wurtzite GaN, (Li_Ga–Mn_Ga) defect complex, charge -2, spin 2, about Cs symmetry, nucleus: Mn with 4 N at 1.85 to 2.04 Å, part of the defect and with the most spin by DD-PBE0 on HSE06 geometries (remark: not checked against measurements) -> CQ(⁵⁵Mn) -16.9 MHz